| Compound | Space group | System | Functional | Remark | Highest zone-center phonon frequency [cm-1] |
|---|---|---|---|---|---|
| K2NiF4-type Ca2SiO4 | - | +2.4% uniaxial deformation along [110] | r2SCAN+D4 | without LO-TO splitting | 724 |
| Cd2BeSe3 | P3m1 | - | PBEsol | without LO-TO splitting | 538 |
| VAg2KO4 | I-42m | - | SevenNet-l3i5 (machine-learned potential) | without LO-TO splitting | 733 |
| C40 VSi2 | P6222 | +1.2% uniaxial strain along [11-20] | CHGNet 0.3.0 (machine-learned potential) | without LO-TO splitting | 325 |
| Pb4ZnS3Se2 | I4mm | - | PET-MAD-S 1.6 (machine-learned potential) | without LO-TO splitting | 263 |
| W3N2 | R-3m | - | r²SCAN | without LO-TO splitting | 579 |
| AgYO | P4/nmm | - | SevenNet-l3i5 (machine-learned potential) | without LO-TO splitting | 468 |
| Ba2TiTaO6 | Fm-3m | - | SevenNet-0 (machine-learned potential) | without LO-TO splitting | 641 |
| Hg2Cd2SeS2Te | Pm | - | PBEsol | without LO-TO splitting | 262 |
| LiKGeF6 | P312 | - | PET-MAD-S 1.6 (machine-learned potential) | without LO-TO splitting | 606 |
| NiMgP | P-6m2 | - | SevenNet-0 (machine-learned potential) | without LO-TO splitting | 368 |
| CaSr3Se8 | P2 | under uniaxial strain of +2.4% in the [001] direction, other dimensions fixed | HSE06 | without LO-TO splitting | 262 |